Sn(NH3)(OH)(H2O)2⁺ (aq), singlet seesaw complex by B3LYP-D4/C-PCM with 12 explicit outer waters → number of hydrogen bonds donated to the outer waters 4
F-43m AlSb with [Te_Sb] = 1.1×10²¹ cm⁻³ (6.25% of Sb sites), without spin-orbit coupling, r2SCAN+rVV10 cell size and shape kept as before doping, periodically spaced neutral dopants by HSE06 on r2SCAN geometries (remark: not checked against measurements) → shift of the valence band edge on doping (aligned at the host's cores) -0.105 eV, spectral weight kept by the valence band edge 97 %, share of the valence band edge on Te 2.7 %, shift of the conduction band edge on doping (aligned at the host's cores) -0.113 eV, spectral weight kept by the conduction band edge 91 %, share of the conduction band edge on Te 6.5 %
TiSi2 (space group Fddd), Ir migration by the vacancy mechanism, on Ti's site, paired with a vacancy of Ti, axes a < b < c, rich limits set by the pure elements or spontaneous vacancies, ignoring other compounds by r²SCAN (remark: this method missed its lab check; an upper bound; diffusion in real samples may be far faster) → activation energy of diffusion with equilibrium vacancies (Ti-rich) 7.71 eV, activation energy of diffusion with equilibrium vacancies (Si-rich) 6.13 eV
Al/Cu-terminated θ-CuAl2(101) slab with adsorbed CH3C, slab area 1.41 × 10⁻¹⁴ cm² per cell by optB88-vdW//rev-vdW-DF2 (remark: not checked against measurements) → mean formation energy per adsorbate (0.7 per nm², against CH4(g) and H2(g)) 2.39 eV
hydroxylated α-Al2O3(0001) with 5.1 μ1-OH and 5.1 μ-OH per nm², etch step *Al + *OH + HCl(g) + H2O(g) → *Al-Cl + H2O(g) + H2O(g) (HCl turning OH into H2O, with H2O as the proton's relay), simulation box with 1.37 nm² in-plane area by HSE06-D3(BJ)//r2SCAN+rVV10 (remark: not checked against measurements; a higher saddle may lie on the way; the saddle covers only a later part of the step) → activation barrier (from the start of the path) 0.28 eV, transition-state energy (relative to the separated reactants) -1.71 eV, overall barrier (largest rise from any state to a later one, desorption included) 1.66 eV
P21/c monoclinic phase of HfO2 with La dopants at 6.25% of cation sites and charge-neutralizing O vacancies at 1.56% of sites, epitaxially strained to the (111) plane of the polar phase at +3% biaxial strain, in its own lowest-energy orientation, single Hf30La2O63 SQS by GGA-PBEsol (remark: not checked against measurements) → energy relative to the polar Pca21 film -42.7 meV per formula unit
gas-phase dissociative ionization e⁻ + As(SMe)3 → As(SMe)2⁺ + SMe + 2 e⁻ by PBE0-D3(BJ)//ωB97X-D3(BJ) (remark: not checked against measurements) → thermochemical threshold energy at 0 K 9.23 eV
wurtzite aluminium nitride, Al-site Li (Li(Al)), charge -1, spin 1/2, about C3v symmetry, nucleus: N with 4 Al at 1.89 to 1.91 Å, 2.88 Å from the atom with the most spin, mean of 3 alike by r2SCAN on HSE06 geometries (remark: in a test radical the isotropic part was over 25% off the all-electron value) → isotropic ¹⁴N hyperfine coupling a 4.36 MHz, axial ¹⁴N hyperfine coupling b (A∥ = a + 2b) 2.52 MHz
free-standing (001) slab of polar orthorhombic (Pca21) ZrO2 with 6 cation layers, c-axis polarization, 1×2 cell (53 Å²) containing 1 O vacancy and 2 Ga in place of Zr, the dopants in the outermost cation plane on the P− side, with 2 OH⁻ adsorbed on P+ and 2 H⁺ on P− by LDA on r2SCAN+rVV10 geometries (remark: not checked against measurements; sensitive to the arrangement of H) → change on doping in the vacuum-level step (polarization's positive face minus polarization's negative face) 0.14 eV
GaN (space group P63mc), recoiling Ga atom, wurtzite structure, bonded to 4 N, 192-atom cell at 0 K, kicked about 3° off [000-1], 69° from pointing at a bonded neighbour, on a line that passes 0.2 Å from the N atom 3.2 Å ahead, one trajectory after a recoil of 51.4 eV by r2SCAN molecular dynamics → kinetic energy of the struck atom (at 5.66 fs) 49.22 eV, kinetic energy of the struck atom (at 7.57 fs) 48.07 eV, kinetic energy of the struck atom (at 11.44 fs) 44.62 eV, kinetic energy of the struck atom (at 17.5 fs) 27.82 eV, kinetic energy of the struck atom (at 26.08 fs) 9.96 eV, kinetic energy of the struck atom (at 38.18 fs) 0.94 eV
splitting of the silicon model compound Si(SiH3)(OH)2-SiH3 at the Si-Si bond by the HF2⁻ anion in water, 2 added explicit waters, c(etchant) = 1 mol/L, along the associative path by ωB97M-V/C-PCM//B3LYP-D4 (remark: this method missed its lab check) → Gibbs energy of the reactant complex relative to the separated reactants (25 °C) 6.9 kJ/mol, Gibbs energy of the first transition state relative to the separated reactants (Si-F forms and 2 H transfers, 25 °C) 46.0 kJ/mol, Gibbs energy of the first intermediate relative to the separated reactants (adduct, 25 °C) 21.5 kJ/mol, Gibbs energy of the second transition state relative to the separated reactants (Si-Si breaks, 25 °C) 48.8 kJ/mol, Gibbs energy of the second intermediate relative to the separated reactants (with the bond broken and a new group on the center, 25 °C) 29.1 kJ/mol, Gibbs energy of the product complex relative to the separated reactants (25 °C) -112.2 kJ/mol
trinickel aluminide (space group Pm-3m, cubic), Cu3Au-type (L1_2), tensile loading in the [100] direction, zero transverse and shear stresses by GGA-PBEsol (remark: past the first instability in PBEsol) → true tensile stress (at 12.5% tensile strain) 20.3 GPa, true tensile stress (at 15% tensile strain) 24.0 GPa, true tensile stress (at 17.5% tensile strain) 27.5 GPa, true tensile stress (at 20% tensile strain) 30.7 GPa, true tensile stress (at 22.5% tensile strain) 33.4 GPa, true tensile stress (at 25% tensile strain) 35.6 GPa
H3O⁺-mediated Si–Ge bond hydrolysis in SiH(GeH3)(OH)–GeH3 (SiGe cluster model) in aqueous solution, direct reaction in 1 M etchant without forming an adduct, 3 extra explicit solvent waters by LC-ωPBE-D3(BJ)/SMD//B3LYP-D4 (remark: this method missed its lab check; in ωB97M-V/SMD it lies below a neighboring minimum, so is no barrier from that side; probably too high, as the hydronium must stay beside the bond) → Gibbs energy of the second transition state relative to the separated reactants (2 H transfers, 25 °C) 125.8 kJ/mol
near-interface V_O, monoclinic HfO2(001) on amorphous SiO2, 6.0 Å into the amorphous SiO2 from interface 1, total charge 0, reaction: Si-Si + HCl → Si-Cl + H-Si by HISS + transition-state theory with a kT/h prefactor (remark: one path at one site in one model; the reactants have a lower arrangement; not checked against measurements) → log10 of the zero-point-corrected forward rate per second (at 125 °C) -4.2, log10 of the zero-point-corrected forward rate per second (at 400 °C) 3.0
Si(001) surface covered with Si4O5N2, Si dangling bond (backed by three Si, a centre of the Pb family) with added Br near the interface, d_int = 0.9 Å (in Si, from interface #1) by r²SCAN (remark: one site in one model; shallow levels aren't counted; a lower structure may be missing) → stable charge across the gap of Si 0.00 e
In-Ga-Zn oxide (amorphous, 3:2:1 metal atomic ratio), O atom (of a hydroxyl; neighbours Ga at 1.88 Å (which has 4 O), Zn at 2.07 Å (5 O); H at 0.969 Å; 0.97 Å from the defect) at interstitial H (charge +1; as a hydroxyl; nearest metals Ga at 2.4 Å, Zn at 2.5 Å, Ga at 2.8 Å, Zn at 2.9 Å and Ga at 3.1 Å) by r2SCAN with half a core hole (remark: such values missed their lab check; a learned potential made the glass) → shift of the onset of the O K-edge absorption (relative to the same atom without the defect) 1.59 eV, shift of the centroid of the O K-edge absorption (relative to the same atom without the defect) 0.82 eV